Calculated properties

compound, symmetry, case, theory, remark, result
Ac8Sn4O3, P4mm, -, r2SCAN+rVV10, -, magnetic moment 0.00 μB/atom
TaNbB4, P6/mmm, -, r²SCAN, -, G 212 GPa; E-modulus 518 GPa
MoBeSi, Fdd2, (130) surface, PBEsol, -, electron work function 4.27 eV
BaB2C2, I4/mcm, -, DD-r2SCANH with spin-orbit coupling, -, theoretical band gap 0.42 eV
AlV3O6F2, C2/m, -, HSE06, -, "Λ at κ_cum/κ_L = 0.5 (HSE06 phonon BTE, 300 K) 63.1 nm; four-phonon scattering fraction for heat-carrying phonons at 300 K (BTE, HSE06) 3.3 %"
TlInS2-II, R-3m, "(0001) surface, alternate slab termination", PBEsol, may be polar, surface formation energy 0.54 J/m2
Re3CO, P-3m1, -, r²SCAN, -, K_0 141 GPa
ordered Ta2.5Nb0.5Re2, P4/mmm, -, r²SCAN, -, magnetic moment 0.00 μB/atom
Lu5Y5Ni4Pt4Au2Sn2Bi4Sb4, I-4, -, r²SCAN, -, K_0 96 GPa
LiBeN, R3m, "carriers: holes, per-atom: 0.1", r²SCAN, -, "r2SCAN superconducting transition temperature at a doping of 0.1 holes per atom 33.7 K; superconducting T_c from an anisotropic r2SCAN calculation at a hole concentration of 0.1 per atom 33.7 K; λ (r2SCAN, 0.1 holes/atom) 0.90; r2SCAN ω_ln for hole doping of 0.1 per atom 49.4 meV"
YGeAsO6, P-31c, (10-12) surface, r²SCAN, -, surface formation energy 1.13 J/m2
W2RhIr, Pmm2, -, r²SCAN, -, ΔE_f -0.23 eV atom⁻¹
LiMgGa2AlTe4, P21/c, -, r2SCAN+rVV10 with independent particles and HSE06's gap, -, spread in the absorption edge across light polarizations 0.95 eV; ε_∞ (IPA) 7.62; photovoltaic efficiency limit for an absorber thickness of 500 nm 22.5 %; α(589 nm) 4.68 per μm
IrSn, P-62m, (0001) surface, r²SCAN, -, electron work function 4.64 eV
Sc2MoO6, P2/c, -, r2SCAN+U, -, theoretical band gap 2.92 eV
BeAlRhSe4, Imma, -, r²SCAN, -, atomic volume 19.1 Å³/atom